According to GGA-PBEsol, an anatase TiO2 supercell of 12 formula units with 2 Ti replaced by Y and 1 O vacancy (fully optimized lattice, most stable atomic arrangement found) (remark: the same calculation in r2SCAN+rVV10 missed its lab check; the rutile cell can't hold a distortion that may lower it; these methods wrongly put other TiO2 phases below rutile) has an energy relative to the rutile phase of -65.4 meV per formula unit.

According to r2SCAN+rVV10//rev-vdW-DF2, cyclo[CCCCHCHCH] adsorbed on Si-terminated tetragonal WSi2(112) (remark: the same calculation in rev-vdW-DF2 missed its lab check) has a formation energy (against CH4(g) and H2(g)) of 7.55 eV.

At the r2SCAN with semicore states level, a Zn atom (bonded to 4 O at 1.92 to 2.06 Å) in amorphous InGaZnO4 generated with a cooling rate of 3 K/ps (sample 2, generated by quenching, no defect introduced) (remark: such values missed their lab check; a learned potential made the glass) shows a quadrupole coupling C_Q of ⁶⁷Zn of -20.6 MHz.

According to rev-vdW-DF2, Al(CH3)2Cl2(a) → Al(CH3)Cl2(a) + CH3(a), θ-CuAl2(001), Al termination has a Al-C distance in the transition state (breaking bond) of 2.59 Å, a magnitude of the transition state's imaginary frequency (rigid slab) of 15 cm-1, a net Bader charge on the adsorbate in the transition state of -1.48 e and a zero-point correction to the forward barrier of 0.00 eV.